Simulation summary

Calculations on lithium rhenate(VII) (space group #217) with DFT (r2SCAN) yield a net moment of 0.00 μB per atom.
With DFT (r2SCAN), we obtain for Fe4Ge3 (space group #164) (remark: the magnetic order is undecided) a largest atomic moment of 2.58 μB, a magnetisation of 0.58 T, a size of the spin polarisation at Fermi level of 9 % and a lead of parallel spins over the best other order of -7 meV per magnetic atom.
With r2SCAN+rVV10, we obtain for ScGe3As5 (space group #156) a volume of 22.6 Å³ per atom.
Calculations on Y2BiO5 (space group P21/c) with r2SCAN+rVV10 yield a density of 6.64 g/cm³, an energy above competing phases of 115 meV/atom and a cohesive energy of 6.00 eV/atom.
Calculations on Rh4PtZn4Ge (space group R-3m) with DFT (r2SCAN) yield a volume of 13.5 Å³ per atom.
Calculations on PaPt3B2 (space group Cmmm) with DFT (r2SCAN) (remark: the magnetic order is undecided) yield a net moment of 0.00 μB per atom.
Calculations on the (103) surface of Fe4NiPt2 (space group I4/mmm) with DFT (r2SCAN) yield a surface energy of 2.14 J/m².
With HSE06+D3, we obtain for Sb2SiSe5 (space group #14) a net moment of 0.00 μB per atom.